Calculated properties

| crystal | system | theory | remark | O 1s BE shift (initial state only) vs. mean O BE of the defect-free film [eV] | O 1s binding energy shift in the initial-state approximation, relative to the same atom without the defect [eV] |
|---|---|---|---|---|---|
| amorphous InGaZnO4 of low density (5.53 g/cm³) | O atom (bonded to 2 In, 1 Ga and 1 Zn; 3.30 Å from the defect) at an O vacancy (charge +2; the missing O was bonded to 2 In and 1 Ga; nearest metals In at 2.2 Å, Ga at 2.3 Å, In at 2.4 Å, In at 3.3 Å and Ga at 3.6 Å) | r²SCAN | not checked against measurements; a learned potential made the glass; without the cell's charged background, about 0.2 eV higher per unit of positive charge; with the core hole its sign may differ | 0.10 | 0.13 |
| amorphous In-Ga-Zn oxide (In:Ga:Zn = 5:1:6) | O atom (bonded to 3 In and 1 Ga; to 2 In and 1 Ga without the defect; 3.21 Å from the defect) at an O vacancy (charge 0; the missing O was bonded to 1 In, 1 Ga and 1 Zn; nearest metals Zn at 1.5 Å, Ga at 1.7 Å, In at 2.7 Å, Zn at 3.2 Å and Zn at 3.4 Å) | r²SCAN | not checked against measurements; a learned potential made the glass; it may ionize in a larger cell; with the core hole its sign may differ | -0.27 | -0.15 |
| amorphous In-Ga-O with In:Ga = 1:1 | O atom (bonded to 2 In and 1 Ga; 2.78 Å from the defect) at an O vacancy holding one H (charge -1; as H on metal; the missing O was bonded to 2 In and 1 Ga; nearest metals Ga at 1.7 Å, In at 2.3 Å, In at 2.4 Å, Ga at 3.1 Å and In at 3.2 Å) | r²SCAN | not checked against measurements; a learned potential made the glass; metals trap two of the electrons, and in HSE06 such forms are almost never as stable as charge +1; without the cell's charged background, about 0.2 eV higher per unit of positive charge; with the core hole its sign may differ | -0.13 | 0.16 |
| amorphous indium gallium zinc oxide with an atomic ratio of In:Ga:Zn = 1:1:2 | O atom (bonded to 2 In and 2 Zn; 3.88 Å from the defect) at interstitial H (charge +1; as a hydroxyl; nearest metals Zn at 2.3 Å, Ga at 2.4 Å, Ga at 2.7 Å, Zn at 2.9 Å and Zn at 3.1 Å) | r²SCAN | not checked against measurements; a learned potential made the glass; includes a lasting rearrangement of the glass; without the cell's charged background, about 0.2 eV higher per unit of positive charge; with the core hole its sign may differ | -0.24 | 0.41 |
| amorphous Ga-Zn oxide (Ga:Zn = 1:1) | O atom (bonded to 1 Ga and 2 Zn; 3.47 Å from the defect) at an O vacancy (charge 0; the missing O was bonded to 2 Ga and 2 Zn; nearest metals Ga at 1.4 Å, Ga at 1.6 Å, Zn at 2.3 Å, Zn at 2.8 Å and Zn at 2.9 Å) | r²SCAN | not checked against measurements; a learned potential made the glass; with the core hole its sign may differ | -0.38 | 0.04 |
| amorphous indium gallium zinc oxide with an atomic ratio of In:Ga:Zn = 3:1:2 | O atom (bonded to 1 In and 2 Zn; 3.13 Å from the defect) at interstitial H (charge +1; as a hydroxyl; nearest metals Ga at 2.7 Å, In at 2.8 Å, In at 2.8 Å, In at 2.8 Å and Zn at 2.9 Å) | r²SCAN | not checked against measurements; a learned potential made the glass; includes a lasting rearrangement of the glass; without the cell's charged background, about 0.2 eV higher per unit of positive charge; with the core hole its sign may differ | 0.06 | 0.02 |
| amorphous In-Ga-Zn oxide (In:Ga:Zn = 1:4:1) | O atom (bonded to 1 In and 2 Ga; 2.44 Å from the defect) at interstitial H (charge +1; as a hydroxyl; nearest metals Ga at 2.5 Å, Zn at 2.5 Å, In at 3.0 Å, Ga at 3.4 Å and In at 3.4 Å) | r²SCAN | not checked against measurements; a learned potential made the glass; without the cell's charged background, about 0.2 eV higher per unit of positive charge; with the core hole its sign may differ | 0.29 | 0.04 |
| amorphous indium gallium zinc oxide with an atomic ratio of In:Ga:Zn = 2:1:1 | O atom (bonded to 2 In and 2 Zn; 2.78 Å from the defect) at an O vacancy (charge +2; the missing O was bonded to 3 In; nearest metals In at 2.2 Å, In at 2.5 Å, Ga at 2.7 Å, Zn at 2.7 Å and Zn at 2.8 Å) | r²SCAN | not checked against measurements; a learned potential made the glass; includes a lasting rearrangement of the glass; without the cell's charged background, about 0.2 eV higher per unit of positive charge; with the core hole its sign may differ | 0.82 | 0.60 |
| amorphous indium gallium zinc oxide with an atomic ratio of In:Ga:Zn = 2:1:3 | O atom (bonded to 1 In, 1 Ga and 1 Zn; 3.91 Å from the defect) at interstitial H (charge -1; as a hydroxyl; nearest metals Zn at 2.5 Å, Zn at 2.5 Å, Zn at 2.6 Å, In at 2.7 Å and In at 2.7 Å) | r²SCAN | not checked against measurements; a learned potential made the glass; metals trap two of the electrons, and in HSE06 such forms are almost never as stable as charge +1; includes a lasting rearrangement of the glass; without the cell's charged background, about 0.2 eV higher per unit of positive charge; with the core hole its sign may differ | -0.59 | 0.09 |
| amorphous In-Ga-Zn oxide (In:Ga:Zn = 1:1:4) | O atom (bonded to 4 Zn; 3.25 Å from the defect) at an O vacancy (charge +2; the missing O was bonded to 1 Ga and 3 Zn; nearest metals Zn at 1.8 Å, Zn at 2.3 Å, Zn at 2.3 Å, Ga at 2.3 Å and Ga at 3.2 Å) | r²SCAN | not checked against measurements; a learned potential made the glass; includes a lasting rearrangement of the glass; without the cell's charged background, about 0.2 eV higher per unit of positive charge; with the core hole its sign may differ | 0.24 | 0.24 |
| amorphous indium gallium zinc oxide with an atomic ratio of In:Ga:Zn = 1:3:2 | O atom (bonded to 1 In and 2 Ga; 3.64 Å from the defect) at an O vacancy holding one H (charge -1; as H on metal; the missing O was bonded to 3 Ga; nearest metals Ga at 1.6 Å, Ga at 1.8 Å, Ga at 2.1 Å, Ga at 3.4 Å and Ga at 3.6 Å) | r²SCAN | not checked against measurements; a learned potential made the glass; metals trap two of the electrons, and in HSE06 such forms are almost never as stable as charge +1; without the cell's charged background, about 0.2 eV higher per unit of positive charge; with the core hole its sign may differ | -0.35 | -0.18 |
| amorphous In-Ga oxide (In:Ga = 3:1) | O atom (bonded to 3 In; 3.22 Å from the defect) at interstitial H (charge -1; as H on metal; nearest metals In at 1.9 Å, In at 2.0 Å, In at 3.2 Å, In at 3.4 Å and In at 3.5 Å) | r²SCAN | not checked against measurements; a learned potential made the glass; usually not the lowest form at this charge; without the cell's charged background, about 0.2 eV higher per unit of positive charge; with the core hole its sign may differ | -0.38 | -0.10 |
| amorphous indium gallium zinc oxide with an atomic ratio of In:Ga:Zn = 3:1:1 | O atom (bonded to 2 In and 1 Ga; 3.39 Å from the defect) at interstitial H (charge +1; as a hydroxyl; nearest metals Ga at 2.5 Å, Zn at 2.6 Å, In at 2.7 Å, In at 2.9 Å and In at 3.1 Å) | r²SCAN | not checked against measurements; a learned potential made the glass; without the cell's charged background, about 0.2 eV higher per unit of positive charge; with the core hole its sign may differ | 0.40 | -0.23 |
| amorphous Ga-Zn-O with Ga:Zn = 1:2 | O atom (bonded to 2 Ga and 1 Zn; 3.10 Å from the defect) at an O vacancy holding one H (charge -1; as H on metal; the missing O was bonded to 4 Zn; nearest metals Zn at 1.6 Å, Zn at 1.8 Å, Zn at 1.9 Å, Zn at 2.1 Å and Zn at 2.9 Å) | r²SCAN | not checked against measurements; a learned potential made the glass; it may ionize in a larger cell; metals trap two of the electrons, and in HSE06 such forms are almost never as stable as charge +1; without the cell's charged background, about 0.2 eV higher per unit of positive charge; with the core hole its sign may differ | -0.43 | 0.00 |
| amorphous indium gallium zinc oxide with an atomic ratio of In:Ga:Zn = 1:3:6 | O atom (bonded to 1 Ga and 3 Zn; 3.68 Å from the defect) at an O vacancy (charge 0; the missing O was bonded to 1 Ga and 2 Zn; nearest metals Zn at 1.6 Å, Ga at 1.6 Å, Zn at 2.2 Å, Zn at 2.6 Å and Ga at 3.3 Å) | r²SCAN | not checked against measurements; a learned potential made the glass; with the core hole its sign may differ | -0.03 | 0.14 |
| amorphous In-Ga-O with In:Ga = 2:1 | O atom (bonded to 3 In and 1 Ga; 3.05 Å from the defect) at an O vacancy holding one H (charge +1; as H on metal; the missing O was bonded to 2 In and 1 Ga; nearest metals In at 1.9 Å, In at 2.1 Å, Ga at 2.6 Å, Ga at 3.1 Å and Ga at 3.3 Å) | r²SCAN | not checked against measurements; a learned potential made the glass; without the cell's charged background, about 0.2 eV higher per unit of positive charge; with the core hole its sign may differ | 0.21 | -0.07 |
| amorphous indium gallium zinc oxide with an atomic ratio of In:Ga:Zn = 4:2:3 | O atom (bonded to 3 In and 1 Ga; 2.78 Å from the defect) at an O vacancy holding one H (charge +1; as H on metal; the missing O was bonded to 3 In and 1 Zn; nearest metals In at 2.1 Å, In at 2.3 Å, Zn at 2.3 Å, In at 2.4 Å and Zn at 3.2 Å) | r²SCAN | not checked against measurements; a learned potential made the glass; without the cell's charged background, about 0.2 eV higher per unit of positive charge; with the core hole its sign may differ | 0.37 | 0.24 |
| amorphous In-Ga-O with In:Ga = 1:5 | O atom (bonded to 1 In and 2 Ga; 3.42 Å from the defect) at interstitial H (charge -1; as H on metal; nearest metals Ga at 1.6 Å, Ga at 2.6 Å, Ga at 3.1 Å, Ga at 3.2 Å and Ga at 3.3 Å) | r²SCAN | not checked against measurements; a learned potential made the glass; usually not the lowest form at this charge; without the cell's charged background, about 0.2 eV higher per unit of positive charge; with the core hole its sign may differ | 0.24 | -0.08 |
| amorphous indium gallium zinc oxide with an atomic ratio of In:Ga:Zn = 5:1:3 | O atom (bonded to 4 In; 3.51 Å from the defect) at interstitial H (charge -1; as a hydroxyl; nearest metals Ga at 2.4 Å, In at 2.4 Å, In at 2.7 Å, Ga at 2.9 Å and In at 2.9 Å) | r²SCAN | not checked against measurements; a learned potential made the glass; the structure isn't a minimum in HSE06; metals trap two of the electrons, and in HSE06 such forms are almost never as stable as charge +1; includes a lasting rearrangement of the glass; without the cell's charged background, about 0.2 eV higher per unit of positive charge; with the core hole its sign may differ | -0.16 | 0.14 |
| amorphous indium gallium zinc oxide with an atomic ratio of In:Ga:Zn = 3:2:1 | O atom (bonded to 2 In, 1 Ga and 1 Zn; 2.69 Å from the defect) at interstitial H (charge +1; as a hydroxyl; nearest metals Ga at 2.4 Å, In at 2.6 Å, In at 2.9 Å, In at 2.9 Å and In at 3.1 Å) | r²SCAN | not checked against measurements; a learned potential made the glass; includes a lasting rearrangement of the glass; without the cell's charged background, about 0.2 eV higher per unit of positive charge; with the core hole its sign may differ | 0.55 | 0.07 |